{"formula": "CdIn4P4Se", "sg": "R3m, #160", "xc": "HSE12", "calculated band gap [eV]": 1.50}
{"formula": "WAlO4", "sg": "Cmmm, #65", "case": "(100) facet, d_slab = 9.5 Å", "xc": "r²SCAN", "calculated band gap [eV]": 0.00}
{"formula": "KInSbH", "sg": "R3m, #160", "case": "(11-20) facet, d_slab = 11.3 Å", "xc": "GGA-PBEsol", "calculated band gap [eV]": 1.27}
{"formula": "Ag2GeS2Se", "sg": "Cmc21", "case": "(110) surface, 6.0 Å film", "xc": "HSE", "calculated band gap [eV]": 2.77}
{"formula": "Ag2In2STe2Se", "sg": "C2", "xc": "HSE", "calculated band gap [eV]": 1.08}
{"formula": "HfNiSi", "sg": "R-3m, #166", "case": "(10-11) facet, d_slab = 10.5 Å", "xc": "GGA-PBEsol", "calculated band gap [eV]": 0.00}
{"formula": "In2AlSb3", "sg": "Pmmn", "case": "(010) surface, 11.7 Å film", "xc": "HSE", "calculated band gap [eV]": 0.00}
{"formula": "TiCo6Al5", "sg": "Cmmm, #65", "case": "(010) facet, d_slab = 12.0 Å", "xc": "HSE", "calculated band gap [eV]": 0.00}
{"formula": "BaGaAlSe4", "sg": "P4/nbm, #125", "xc": "HSE", "calculated band gap [eV]": 2.91}
{"formula": "YScAgCu", "case": "(110) slab, thickness ≈ 10 Å", "xc": "r²SCAN", "calculated band gap [eV]": 0.00}
{"formula": "Mg2PdSn2", "sg": "I41/amd, #141", "xc": "HISS", "calculated band gap [eV]": 0.00}
{"formula": "AgZn4", "sg": "I4/m, #87", "case": "(110) facet, d_slab = 8.7 Å", "xc": "GGA-PBEsol", "calculated band gap [eV]": 0.00}
{"formula": "BaRhPdSb2", "sg": "P4/nmm, #129", "case": "(100) facet, d_slab = 9.4 Å", "xc": "HISS", "calculated band gap [eV]": 0.00}
{"formula": "ZrTi2C3", "sg": "I4/mmm, #139", "case": "(110) facet, d_slab = 4.4 Å", "xc": "HSE", "calculated band gap [eV]": 0.00}
{"formula": "potassium chromite (KCrO2)", "sg": "P63/mmc, #194", "xc": "r2SCAN+rVV10", "remark": "not the ground state", "calculated band gap [eV]": 2.26}
{"formula": "Ru4Ni3", "case": "(100) film, about 8 Å thick ({221} on the underlying cubic axes), with Ir for the outermost Ru", "xc": "HISS", "calculated band gap [eV]": 0.00}
{"formula": "Mn2IrN", "sg": "P-6m2", "case": "(11-20) surface, 4.0 Å film", "xc": "r²SCAN", "calculated band gap [eV]": 0.00}
{"formula": "Mg3CdHg4Se8", "sg": "C2, #5", "xc": "r²SCAN", "calculated band gap [eV]": 1.57}
{"formula": "NaSr3Sb2H", "sg": "Immm, #71", "xc": "HISS", "calculated band gap [eV]": 1.70}
{"formula": "Pb3S2Te", "sg": "C2/c, #15", "case": "(010) facet, d_slab = 13.0 Å", "xc": "BLYP", "calculated band gap [eV]": 0.94}
{"formula": "Y2FeIrGa4", "sg": "Amm2, #38", "case": "(010) facet, d_slab = 8.4 Å", "xc": "HISS", "remark": "not the ground state", "calculated band gap [eV]": 0.00}
{"formula": "Fe4ZnGa", "sg": "C2/m, #12", "case": "(110) facet, d_slab = 7.0 Å", "xc": "HSE", "calculated band gap [eV]": 0.00}
{"formula": "Rb2MgFeH6", "sg": "P-3m1, #164", "case": "(11-20) facet, d_slab = 9.0 Å", "xc": "HSE12s", "calculated band gap [eV]": 2.69}
{"formula": "CaAg2GaS4", "sg": "I-42m, #121", "case": "(100) facet, d_slab = 10.2 Å", "xc": "r²SCAN", "calculated band gap [eV]": 0.00}
{"formula": "LaRhSn3", "sg": "I4mm, #107", "case": "(100) facet, d_slab = 7.1 Å", "xc": "HISS+SOC", "calculated band gap [eV]": 0.00}
{"formula": "CdZn2SSe2", "sg": "Cm, #8", "xc": "DD-r2SCANH", "calculated band gap [eV]": 2.48}
{"formula": "YRu2GeSi", "case": "(100) slab, thickness ≈ 8 Å, Fe substituted for the outermost Ru", "xc": "SOGGA", "calculated band gap [eV]": 0.00}
{"formula": "Fr2SnI4", "case": "(100) film, about 9 Å thick (on the ordered crystal's own axes), with Br for the outermost I", "xc": "HISS", "calculated band gap [eV]": 2.10}
{"formula": "Pd6CuAl2", "sg": "Fmmm, #69", "xc": "MS-B86bl", "calculated band gap [eV]": 0.00}
{"formula": "AuAl", "sg": "Pnma, #62", "case": "(010) facet, d_slab = 5.3 Å", "xc": "MGGAC", "calculated band gap [eV]": 0.00, "measured": "bulk AuAl (monoclinic B31, P21/m): band gap 0 eV (metallic, no gap)"}
{"formula": "In5NP3As", "sg": "R3m, #160", "case": "(11-20) facet, d_slab = 4.1 Å", "xc": "HSE", "calculated band gap [eV]": 2.44}
{"formula": "HfZrS2Se2", "sg": "Cm, #8", "case": "2D sheet, layer count 1", "xc": "rVV10", "calculated band gap [eV]": 0.79}